Computed values

Crystal	Space group	Case	Functional	Remark	Result
Si(001)-(2×1):H surface	-	band of the twist of SiH2 bonded to two Si (one mode per cell) at the reacting site before the step H* + H* → H2(g) (with one atom from each of two neighbouring top atoms that aren't dimerised (SiH-H and GeH-H); each site atom also has an outer H), cell area 2.4 nm²	DFT-PBEsol	-	harmonic wavenumber 577 cm-1
monoclinic HfO2	No. 14	C_O-N_O associate, charge +1, at a 3-fold site of O, C1 symmetry, local vibrational mode: the only one, mainly a stretch of N-C	DFT (r2SCAN)	its lab check passed, but had no case like this	harmonic wavenumber 1465 cm-1; harmonic wavenumber (¹⁵N in place of ¹⁴N at the defect's N) 1444 cm-1; harmonic wavenumber (¹³C in place of ¹²C at the defect's C) 1432 cm-1
bare Ru(0001)	-	band of the rock of CH3 bonded to three Ru (the lower in wavenumber of 2 such; one mode per cell) at the reacting site before the step Me* + H* → CH4 (earlier: CH4 dissociates at a bond to H), 1.0 nm² cell	rev-vdW-DF2	such values missed their lab check in r2SCAN+rVV10	harmonic wavenumber 423 cm-1
hydroxylated (0001) surface of α-Al2O3 at a bridging OH coverage of 15.3 nm⁻²	-	band of the O-H stretch of hydrogen-bonded OH bonded to two Al (the highest in wavenumber of 4 such; one mode per cell) at the reacting site before the step O-H* + O-MoF5* → (O)2MoF4* + HF (earlier: MoF6 binds at O-H and loses F as HF), cell area 1.4 nm²	rev-vdW-DF2	such values missed their lab check in r2SCAN+rVV10	harmonic wavenumber 3692 cm-1
4H-SiC	-	point defect C_i, 4H polytype, charge -1, Cs symmetry, local vibrational mode: the 3rd highest of 4, mostly of atoms other than the defect's C	RPBE at r2SCAN's lattice	-	harmonic wavenumber 991 cm-1
dimerized Ge(100) slab (2×1 reconstruction, one terminal H per dimer atom)	-	band of the antisymmetric deformation of CH3 bonded to C (mixed with the scissor of CH2 bonded to C and N; 5 modes per cell) at the reacting site after the step Ge-H* + Hf(NEtMe)4 → Ge-Hf(NEtMe)3* + HNEtMe, cell area 1.3 nm²	r2SCAN+rVV10	the product may have lower forms	harmonic wavenumber (intensity-weighted mean) 1475 cm-1; harmonic wavenumber with D in place of H 1060 cm-1
AlN(10-10) slab with a single H adsorbed on every top-layer N and a single NH2 on every top-layer Al	-	band of the N-H stretch of weakly hydrogen-bonded NH bonded to three Al (2 modes per cell) at the reacting site before the step N-H* + HfCl4 → N-HfCl3* + HCl, cell area 0.9 nm²	DFT-PBEsol	-	harmonic wavenumber (intensity-weighted mean) 3138 cm-1
alpha-quartz SiO2	P3221	B on Si's site next to interstitial Cu, charge 0, C1 symmetry, local vibrational mode: the 2nd highest of 4, in a phonon gap	PBEsol at r2SCAN's lattice	its lab check passed, but had no case like this	harmonic wavenumber 933 cm-1